Q: What does rev-vdW-DF2 give for the reaction SiI2* → SiI* + I* on Ni/Si-terminated NiSi(111) (remark: this method missed its lab check; the saddle has no imaginary mode on a rigid slab; the surface itself rearranges; the barrier may be too low, as DFT didn't follow the whole path)?
A: The apparent activation energy relative to the gas-phase reactant is -2.73 eV.

Q: What does r2SCAN on r2SCAN+rVV10 geometries give for the reaction Si-O + NH3 → Si-NH2 + H-O of one molecule with one Si-O bond in a-SiO2 with OH:Si = 1:6 (Si36O75H6 cell) (mean over 3 typical bonds) (remark: the same calculation in r2SCAN+rVV10 missed its lab check on reaction energies; the glass is a bond-switching model)?
A: The reaction energy ΔE referenced to the isolated molecule and the bare glass, negative if favorable is 1.16 eV.

Task: estimate the r²SCAN result for an O atom (bonded to 1 In, 1 Ga and 2 Zn; 2.99 Å from the defect) at interstitial H (charge +1; as a hydroxyl; nearest metals Zn at 2.5 Å, Zn at 2.5 Å, In at 2.5 Å, Ga at 2.8 Å and Ga at 2.8 Å) in amorphous phase of In-Ga-Zn-O with 4:2:3 cation stoichiometry (remark: such values missed their lab check; a learned potential made the glass).
Answer: ¹⁷O quadrupolar coupling constant C_Q 0.24 MHz and quadrupole asymmetry parameter η 0.52

Q: What does rev-vdW-DF2//r2SCAN+rVV10 give for the reaction SiCl2(g) + H* → SiHCl2* (insertion in a surface bond) at a surface Ge atom on Ge(110) surface with H termination (1.36 nm² cell) (remark: not checked against measurements)?
A: The precursor-state adsorption energy before reaction (negative = bound) is -0.59 eV and the E(product) − E(separated reactants) is -1.77 eV.

Q: What does r2SCAN ΔSCF on r2SCAN+rVV10 geometries give for a Hf atom (in C4H12HfN2; bonded to 2 N, and to 4 O of the surface) of the adsorbed product of the step O-H* + O-Hf(NMe2)3* → (O)2Hf(NMe2)2* + HNMe2 (earlier: Hf(NMe2)4 binds at O-H and loses NMe2 as HNMe2) on hydroxylated m-HfO2(-111) with terminal and bridging OH coverages of 2.3 and 2.3 nm⁻² (coverage 0.76 per nm²) (remark: its lab check passed, but had no case like this; the product may have lower forms; less sure for a transition metal in a compound)?
A: The ΔBE(Hf 4f7/2) vs. the substrate peak is -0.99 eV, the initial-state term of ΔEB(Hf 4f7/2) relative to the substrate line is -1.09 eV and the final-state relaxation term in BE(Hf 4f7/2) − BE(substrate Hf 4f7/2) is 0.10 eV.

Task: estimate the harmonic transition-state theory on r2SCAN+rVV10//rev-vdW-DF2 result for SiF3I(a) → SiF2I(a) + F(a) on CoSi(100)-Co/Si (remark: the same calculation in rev-vdW-DF2 missed its lab check on barriers; the path may rise further; only an estimate, as no saddle converged; the slab's lower magnetic state isn't used).
Answer: log₁₀ of the forward rate constant kf (s⁻¹) at 200 °C 5.0, log₁₀ of the forward rate constant kf (s⁻¹) at 300 °C 6.2, log₁₀ of the forward rate constant kf (s⁻¹) at 400 °C 7.1, log10 of the site-normalized backward rate constant in s⁻¹ at unit coverages, 300 °C -2.2 and log10 γ at 300 °C, γ = reaction probability per gas-surface collision -3.0

Q: What does RPBE on rescaled r2SCAN geometries give for fluorine trapped by the titanium vacancy in TiN (Fm-3m) (F next to 3 Ti and 4 N, including the vacancy's formation, F taken from HF with release of H2, removed Ti referred to the pure element) (remark: not checked against measurements)?
A: The E_sol (no ZPE) is 6.45 eV and the heat of solution with the ZPE correction calculated in r2SCAN is 6.42 eV.

Q: What does HSE06 ΔSCF give for a Si atom (bonded to 4 O at 1.60 to 1.61 Å; 4.0 Å into the amorphous SiO2 from the interface) in a stack of SiO2/Si(001) stack (structure 2) (remark: atoms' shifts narrowly missed their lab check; one small model of the interface; the frozen core made Si's shifts 12% too large in test molecules; includes this model's interface dipole)?
A: The Si 2p core-electron binding energy shift (ΔCEBE), with the average inside the silicon set to zero is 3.87 eV.